Calculated properties

According to HISS, oxygen-vacancy–fluorine complex near the interface of an amorphous Al₂O₃ film on amorphous InGaZnO₄ (1.5 angstroms inside the InGaZnO₄ (amorphous) from interface 1) (remark: one site in one model; a nearby site is lower; a lower state of another sort isn't counted; a lower structure may be missing; not checked against measurements) has a detachment energy of fluorine as a free atom when the Fermi level lies at the valence band edge of amorphous InGaZnO₄ of 2.74 eV and a binding energy Eb referenced to an isolated F atom, positive for a bound state, for the Fermi level at the middle of the amorphous InGaZnO₄ band gap of 4.51 eV. According to DFT (r2SCAN), a Si dangling bond (backed by three O) with added F near the interface of SiO2 on Si(001) (model 3) (3.6 angstroms inside the SiO₂ (amorphous) from interface 2) (remark: one site in one model; the site was built around H, so may be tight; a lower structure may be missing; not checked against measurements) has an E_bind of F (isolated-atom reference, positive = stable against loss of the atom), same charge 0 with and without the atom of 7.04 eV, an energy required to remove F as a free atom with EF at the top of the Si valence band of 7.04 eV, an energy required to remove F as a free atom with EF at the center of the Si bandgap of 7.04 eV and an Eb vs. free F atom (EF = EC of Si, positive if bound) of 7.04 eV.